{"formula": "ordered SnS0.5Se0.5", "sg": "Amm2", "case": "two-dimensional crystal, 1 layer", "xc": "HSE06@PBE", "remark": "doubtful", "EA [eV]": 3.0}
{"formula": "MoSeTe", "sg": "P-6m2", "xc": "r2SCAN+rVV10", "calculated largest eigenvalue gap in the neighborhood of the Fermi level [eV]": 0.598, "calculated HOMO-LUMO energy gap ΔE_HL [eV]": 0.598}
{"formula": "(11-20) ordered CdS0.6Se0.4 surface", "sg": "R3m", "case": "6.4 Å film", "xc": "MS2", "E_vac − E_VBM [eV]": 6.0}
{"formula": "tetragonal silver gallium disulfide", "xc": "PBE", "lattice parameter along the a axis [Å]": 5.772, "cell length c [Å]": 10.62, "experimental value": "a = 5.755, c = 10.28 Å (chalcopyrite, 298 K)"}
{"formula": "SiGeCO6", "sg": "P2", "xc": "PBEsol", "E_f [eV per atom]": -1.8}
{"formula": "WMoTe4", "case": "Sb substituting for Te (next to 2 Mo and 1 W) in a sheet, 1 in 24", "xc": "r2SCAN", "lattice parameter along the a axis [Å]": 3.557, "b-axis lattice constant [Å]": 6.162, "thickness excluding van der Waals radii [Å]": 3.712, "avg. dopant–NN distance (3 neighbors) [Å]": 2.771, "relative change in area per atom [%]": -0.293}
{"formula": "Ba2 C2 Cl1 I1 N2 S2", "sg": "Pm", "xc": "PBEsol", "E_f [eV per atom]": -1.0}
{"formula": "B2 YIr", "sg": "Pm-3m", "case": "(110) surface, 19.1 Å film", "xc": "LDA", "workfunction [eV]": 3.5}
{"formula": "(11-20) As2 Mg1 Sn1 surface", "sg": "R3m", "case": "6.4 Å film", "xc": "PBEsol", "workfunction [eV]": 5.0}
{"formula": "ordered WS0.5Se1.5", "sg": "P3m1", "case": "neutral selenium antisite on the sulfur site, 24-atom cell", "xc": "HSE03", "calculated largest eigenvalue gap in the neighborhood of the Fermi level [eV]": 1.171, "calculated HOMO-LUMO energy gap ΔE_HL [eV]": 1.171}
{"formula": "Al2 Ga1 N4 Sc1", "sg": "P3m1", "case": "neutral vacant nitrogen site (next to 3 Ga and 1 Sc), 32-atom cell, from the pure elements", "xc": "LDA", "remark": "doubtful: it includes the strain energy of another functional's geometry", "formation enthalpy [eV]": 3.5}
{"formula": "(010) ordered Zr0.5Ti0.5Si2 surface", "sg": "Amm2", "case": "3.6 Å film", "xc": "PBEsol", "surface energy [J m-2]": 2.2}
{"formula": "HgZn2SeTe2", "sg": "P3m1", "case": "(11-20) surface, 6.4 Å film", "xc": "PBEsol", "surface energy [J m-2]": 0.2}
{"formula": "willemite-II trisilicon tetranitride", "case": "gallium atom occupying a silicon lattice site, 8.33% Ga", "xc": "PBE", "largest atomic spin magnetic moment [Bohr magnetons]": 0.071}
{"formula": "ordered WSe1.25Te0.75", "sg": "P3m1", "case": "phosphorus atom occupying a selenium lattice site (site 2 of 5), 6.67% P", "xc": "PBE+D3(BJ)", "calculated HOMO-LUMO energy gap ΔE_HL [eV]": 0.000}
{"formula": "Au1 I4 Tl1", "sg": "P21/c", "case": "two-dimensional crystal, 2 layers", "xc": "HSE06@PBE", "EA [eV]": 5.4}
{"formula": "Hf2 S6 Zr1", "sg": "R-3", "xc": "LDA", "m_h* (harmonic average over directions) [mₑ]": 0.537}
{"formula": "(111) Co3 Fe1 surface", "sg": "Pm-3m", "case": "8.0 Å film", "xc": "PBEsol", "net magnetization [μB per atom]": 1.9}
{"formula": "PtBi2", "sg": "I4/mmm", "xc": "PET-MAD-S 1.6 (machine-learned potential)", "polycrystalline shear modulus in the Voigt-Reuss-Hill approximation [GPa]": 5.19, "E_Hill [GPa]": 14.96, "c11 [GPa]": 74.55, "c12 [GPa]": 51.81, "c13 [GPa]": 26.09, "c33 [GPa]": 50.19}
{"formula": "(001) gamma-lithium aluminium oxide surface", "case": "7.9 Å film", "xc": "PBE", "average nearest-neighbour interatomic distance [Å]": 1.764, "height difference between the highest and lowest nuclei in the film [Å]": 6.444, "shortest interatomic contact [Å]": 1.674}
{"formula": "(100) orthorhombic platinum monosilicide surface", "sg": "Pnma", "case": "13.9 Å film", "xc": "PBEsol", "surface energy [J m-2]": 1.7}
{"formula": "N3 Nb1 Ti2", "sg": "Immm", "xc": "PBEsol", "electronic DOS in a window of about ±0.2 eV centered on the Fermi energy [states/eV per atom]": 0.422}
{"formula": "AgCu", "sg": "R-3m", "xc": "PET-OMAD-S (machine-learned potential)", "V/N [A^3/atom]": 14}
{"formula": "Mo1 Si4 Ti1", "sg": "F222", "xc": "PW91", "remark": "doubtful: it includes the strain energy of another functional's geometry", "E_f [eV per atom]": -0.5}